[RPBE//rev-vdW-DF2] reaction ZrCpCl3* + Al* → ZrCpCl2* + AlCl* on Al-terminated D023-ZrAl3(110) (remark: this method puts whole depositions too far uphill): reaction energy (each species adsorbed separately) = -0.41 eV
[HSE06 + transition-state theory with r²SCAN prefactors] vacant O site in amorphous In–Ga–Zn oxide (In:Ga:Zn = 3:1:1), 168-atom model no. 2 (remark: a learned potential made the glass; not checked against measurements): log10 of the diffusivity's Arrhenius prefactor in cm²/s (charge +2, 100 to 400 °C) = -1.7
[HSE06] GaSb-I, bromine-on-antimony substitution, each chemical potential set to the energy per atom of the pure element (remark: an unsure finite-size correction; not converged with the cell's size; not checked against measurements): formation energy with Fermi level at valence band top (charge 0) = 1.70 eV
[RPBE//r²SCAN+rVV10] clean Nb(110), reaction WCl5 → WCl4* + Cl* (dissociative adsorption), lateral cell area of 1.23 nm² (remark: r2SCAN+rVV10 missed its lab check on barriers; other bonds change too): reverse barrier = 0.91 eV
[harmonic transition-state theory on rev-vdW-DF2] H-transfer step from adsorbed CHCHCHCHCH to the Pt(111) surface, CHCHCHCHCH* → CHCHCHCHC* + H* (remark: this method missed its lab check on barriers): log10 of the forward rate constant in s⁻¹ (200 °C) = 8.6, log10 of the forward rate constant in s⁻¹ (300 °C) = 9.4, log10 of the forward rate constant in s⁻¹ (400 °C) = 10.0, log10 of the backward rate constant in s⁻¹ (300 °C, per site at unit coverages) = 7.2
[B3LYP-D4/C-PCM] Ge-O bond scission in GeF3-OSi(OH)3 (Ge silicate cluster model) by aqueous HF in the presence of H3O⁺, associative route in 1 M pre-associated etchant with 3 extra explicit solvent waters (remark: this method missed its lab check): Gibbs energy rise at 25 °C (between the two points that set ωB97M-V's barrier) = 34.6 kJ/mol
[HISS] interstitial F near the interface of amorphous HfO2 on amorphous InGa3Zn2O8, 0.1 Å into the amorphous HfO2 from interface 1, bonded to 1 Hf + 1 Zn at charge +1, bonded to 2 Hf + 1 Zn at charge -1 (remark: one site in one model; involves a charge at which the stack's own anions bond to each other; the same calculation in HSE06 missed its lab check): transition level above valence band of amorphous InGa3Zn2O8 (+1/0) = 1.92 eV
[r²SCAN on HSE06 geometries] rutile SnO2 in P4_2/mnm, defect pair of an aluminum-on-tin substitution and an indium-on-tin substitution, charge -1, spin 1/2, about Cs symmetry, nucleus: O with 1 Al at 1.95 Å and 2 Sn at 2.05 to 2.06 Å, 2.68 Å from the atom with the most spin, mean of 2 alike: quadrupole coupling eQVzz/h of ¹⁷O = 4.98 MHz, net spin on the atom (in its Voronoi cell) = 0.049 electrons
[r²SCAN on HSE06 geometries] ordered Hf0.5Zr0.5O2 in Pc, defect pair of a nitrogen-on-oxygen substitution and a silicon-on-hafnium substitution, polar orthorhombic phase, Hf and Zr in alternate (001) planes, charge 0, spin 1/2, on the O site with 2 Hf and 1 Zr at a mean 2.11 Å, about C1 symmetry, nucleus: O with 1 Si at 1.72 Å, 1 Hf at 2.18 Å and 1 Zr at 2.52 Å, 2.4 Å from the atom with the most spin (remark: this charge is never the stable one): quadrupole coupling eQVzz/h of ¹⁷O = -3.69 MHz, net spin on the atom (in its Voronoi cell) = 0.081 electrons
[r²SCAN+rVV10] Zn5/Co(0001), without surface reaction (remark: this method missed its lab check; a larger cell may hold a lower, longer shape; the program warned about an electronic state): energy of the heaped or upright form less the flat-lying form = 0.38 eV
[LAK on r²SCAN geometries] amorphous oxide with a metal composition of In:Ga:Zn = 10:1:1, In atom (bonded to 5 O at 2.07 to 2.56 Å), pristine, quenched model 5 (remark: such values missed their lab check, which had only other elements; a learned potential made the glass): quadrupole coupling C_Q of ¹¹⁵In = 234 MHz
[HISS] an O vacancy near the interface of HfO2 on GaN(0001), 2.1 Å into the amorphous HfO2 from interface 2, the N face, (000-1), of GaN against HfO2, at a site bonded to 3 Hf, Fermi level at the VBM of GaN, against O2 molecules (remark: one site in one model; a lower structure may be missing; not checked against measurements): formation energy (charge +2) = 0.78 eV